DFT results

With revPBE, we obtain for tetragonal yttrium niobate (YNbO4) in P-4m2 (remark: doubtful) a CBM effective mass of 0.65 m_e. Calculations on tetragonal BiLiO2 in P4mm with PBE+D3(BJ) yield a CBM effective mass of 0.61 m_e. With GGA-PBE, we obtain for rhombohedral AlInMgO4 in R3m (-1% uniaxial strain along [1-100]) a CBM effective mass of 0.30 m_e. Calculations on tetragonal ordered PbHf0.5Ti0.5O3 in P4/mmm with GGA-PBE (remark: doubtful) yield a CBM effective mass of 0.74 m_e. With GGA-PBE, we obtain for 10H-zinc sulphide in P6_3mc (+1.6% biaxial strain in the (0001) plane) a CBM effective mass of 0.16 m_e. Experimentally, unstrained ZnS (hexagonal (C6v)) has an electron mass of 0.28 m_e (single crystal). Calculations on orthorhombic BiKO6Sn2 in Amm2 (+1% uniaxial strain along [010]) with LDA yield a CBM effective mass of 0.31 m_e. With vdW-DF-cx, we obtain for orthorhombic KLaO6Zr2 in Amm2 a CBM effective mass of 0.70 m_e. Calculations on rhombohedral ordered AlIn0.5Ga0.5O3 in R3 with WC yield a CBM effective mass of 0.29 m_e. Calculations on cubic Mg2O6SnZr in Fm-3m with mBJ yield a CBM effective mass of 0.41 m_e. With GLLB-SC, we obtain for monoclinic hafnium tetrachloride (HfCl4) in P2/c a CBM effective mass of 2.49 m_e. With r²SCAN, we obtain for orthorhombic Al3B5N8 in Pmm2 a CBM effective mass of 0.63 m_e. Calculations on orthorhombic Ba3O9Ti2Zr in Cmm2 (at 10 GPa) with GLLB-SC yield a CBM effective mass of 0.77 m_e. With LDA, we obtain for hexagonal cadmium sulphide (CdS) in P6_3mc a CBM effective mass of 0.10 m_e. Experimentally, CdS (wurtzite, P63mc) has an electron mass of 0.208 m_e. With LDA, we obtain for HfS3 in P21/m (+4.5% biaxial strain in the (001) plane) a CBM effective mass of 0.64 m_e. Calculations on cubic CsTlCl3 in Fm-3m (-1.5% uniaxial strain along [111]) with PBEsol+D3 yield a CBM effective mass of 0.20 m_e. Calculations on tetragonal KMgSb in P4/nmm (-4.5% biaxial strain in the (001) plane) with PW91 (remark: doubtful: the result may have an error that comes from the set-up or the analysis) yield a CBM effective mass of 0.22 m_e. Calculations on rhombohedral N8Si3Zr3 in R3 (-3% biaxial strain in the (0001) plane) with TPSS yield a CBM effective mass of 1.31 m_e. Calculations on BaCu2O2 in I41/amd (-1.5% biaxial strain in the (100) plane) with GGA-PBE yield a CBM effective mass of 0.35 m_e. Calculations on trigonal AlN3Sc2 in P-3m1 with GGA-PBEsol (remark: doubtful: the gap is so narrow that the bands may be inverted) yield a CBM effective mass of 0.29 m_e. With GGA-PBEsol, we obtain for monoclinic Pb2Se4Si in P2_1/c (-1.5% biaxial strain in the (001) plane) a CBM effective mass of 0.47 m_e. Calculations on monoclinic cadmium metastannate (CdSnO3) in C2/m (+2.4% uniaxial strain along [010]) with TPSS yield a CBM effective mass of 0.19 m_e. With r2SCAN+D3(BJ), we obtain for monoclinic ordered SnPtS3.5Se0.5 in Cm (-1.5% uniaxial strain along [100]) a CBM effective mass of 0.50 m_e. With r²SCAN, we obtain for Pb2HfSnO6 in I4mm a CBM effective mass of 0.32 m_e. With LDA, we obtain for monoclinic Cl16Ga4Hg11P4 in C2/m (+1% uniaxial strain along [001]) a CBM effective mass of 0.46 m_e.